Calculated properties

When the band of the Si-O stretch of OH bonded to Si (mixed with the motion of the slab's own bonds; the lower in wavenumber of 2 such; 4 modes per cell) at the reacting site before the step O-H* + SiMe2(NMe2)2 → O-SiMe(NMe2)2* + CH4 on a-SiO2 terminated by OH at an areal density of 4.1 nm⁻² (cell area 1.5 nm²) is calculated with r2SCAN+rVV10 (remark: not checked against measurements; one small patch, and a learned potential made the glass), the infrared intensity (per cell, field normal to the surface) is 270 km/mol. We ran r2SCAN+rVV10 on the band of the antisymmetric N-H stretch of weakly hydrogen-bonded NH2 bonded to Si (one mode per cell) at the reacting site after the step N-H* + SiMe3(NMe2) → N-SiMe3* + HNMe2 on (2×1)-reconstructed Si(100) surface with each dimer capped by one NH2 and one H and all NH2 on the same side of the row (cell area 1.2 nm²) (remark: not checked against measurements; the product may have lower forms) and found that its infrared intensity (per cell, field normal to the surface) is 5.6 km/mol. When the band of the Zn-O stretch of O bonded to Ga, In and Zn (mixed with the In-O stretch of O bonded to Ga, In and Zn; skeletal bend at Ga bonded to five O; one mode per cell) at the reacting site after the step O-H* + ZnEt2 → O-ZnEt* + C2H6 on a-InGaZnO4 terminated by OH at an areal density of 6.9 nm⁻² (cell area 1.2 nm²) is calculated with r2SCAN+rVV10 (remark: not checked against measurements; one small patch, and a learned potential made the glass; noisy force constants; the product may have lower forms), the infrared intensity (per cell, field normal to the surface) is 85 km/mol. When the band of the wag of NH2 bonded to Hf and Si (the lower in wavenumber of 2 such; one mode per cell) at the reacting site before the step N-HfCl2(NH2)* + NH3 → N-HfCl(NH2)2* + HCl (earlier: HfCl4 binds at N-H and loses Cl as HCl, then NH3 replaces the grafted group's Cl with NH2, releasing HCl) on β-Si3N4(0001) with NH2 and NH coverages of 6.0 and 6.0 nm⁻² (cell area 1.5 nm²) is calculated with rev-vdW-DF2 (remark: not checked against measurements), the infrared intensity (per cell, field normal to the surface) is 53 km/mol. We ran rev-vdW-DF2 on the band of the bend of CH bonded to two C and Ru (the 5th highest in wavenumber of 7 such; one mode per cell) at the reacting site after the step C5H5* → C5H4* + H* (earlier: Cp is adsorbed alone) on adsorbate-free Ru(0001) (cell area 1.0 nm²) (remark: not checked against measurements; the product may have lower forms) and found that its infrared intensity (per cell, field normal to the surface) is 0.0 km/mol. When the band of the torsion of OH bonded to Hf (mixed with the motion of the slab's own bonds; one mode per cell) at the reacting site before the step O-H* + Si(nPr)Cl3 → O-Si(nPr)Cl2* + HCl on hydroxylated (-111) face of monoclinic-phase HfO2 with singly coordinated OH at 2.3 nm⁻² and bridging OH at 2.3 nm⁻² (cell area 1.3 nm²) is calculated with r2SCAN+rVV10 (remark: not checked against measurements; less sure, as it couples to atoms that were held), the infrared intensity (per cell, field normal to the surface) is 21 km/mol. We ran r2SCAN+rVV10 on the band of the antisymmetric C-H stretch of CH3 bonded to N (the lower in wavenumber of 2 such; one mode per cell) at the reacting site after the step SiMe3(NMe2) → SiMe3* + NMe2* on bare La2O3(0001) in its hexagonal phase (cell area 1.2 nm²) (remark: not checked against measurements; the product may have lower forms) and found that its infrared intensity (per cell, field normal to the surface) is 25 km/mol. We ran rev-vdW-DF2 on the band of the up-and-down vibration of H bonded to three Rh (one mode per cell) at the reacting site before the step NMe2* + H* → HNMe2 (earlier: HNMe2 dissociates at a bond to H) on bare Rh(111) (1.0 nm² cell) (remark: not checked against measurements) and found that its infrared intensity (per cell, field normal to the surface) is 0.0 km/mol. We ran r2SCAN+rVV10 on the band of the scissor of NH2 bonded to Al and Hf (one mode per cell) at the reacting site before the step N-H* + N-Hf(NH2)3* → (N)2Hf(NH2)2* + NH3 (earlier: HfCl4 binds at N-H and loses Cl as HCl, then NH3 replaces the grafted group's Cl with NH2, releasing HCl (three times)) on AlN(10-10) slab with a single H adsorbed on every top-layer N and a single NH2 on every top-layer Al (cell area 0.9 nm²) (remark: not checked against measurements) and found that its infrared intensity (per cell, field normal to the surface) is 0.0 km/mol. When the band of the antisymmetric Si-C stretch of CH3 bonded to Si (mixed with the rock of CH3 bonded to Si; the lower in wavenumber of 2 such; one mode per cell) at the reacting site after the step SiMe2(NMe2)2 → SiMe2(NMe2)* + NMe2* on Al2O3(0001) (α phase, bare surface) (cell area 1.4 nm²) is calculated with rev-vdW-DF2 (remark: not checked against measurements; other bonds also changed, which the equation doesn't show; the product may have lower forms), the infrared intensity (per cell, field normal to the surface) is 5.9 km/mol. When the band of the scissor of NH2 bonded to Ga (4 modes per cell) at the reacting site before the step N-H* + HfCl4 → N-HfCl3* + HCl on GaN(10-10) slab with a single H adsorbed on every top-layer N and a single NH2 on every top-layer Ga (cell area 1.0 nm²) is calculated with r2SCAN+rVV10 (remark: not checked against measurements), the infrared intensity (per cell, field normal to the surface) is 40 km/mol.